Computed values

- ZrHf7O16 (P-1), evaluated at temperature T = 300 K: DFT (r2SCAN) lattice component of thermal conductivity (κl) 9.4 W/(m·K), κL (isotopically pure) 9.4 W/(m·K), κL at 100 nm grain size 6.1 W/(m·K), lattice thermal diffusivity 3.5 mm²/s, isochoric heat capacity Cv 2.71 MJ/(m³ K), heat-capacity-weighted relative anharmonic linewidth (% of phonon frequency) 1.4
- cotunnite-type CaH2, evaluated at temperature T = 600 K: DFT (r2SCAN) a-axis lattice thermal conductivity 5.0 W/(m·K), phonon thermal conductivity along b 5.3 W/(m·K), c-axis phonon thermal conductivity kph 4.8 W/(m·K)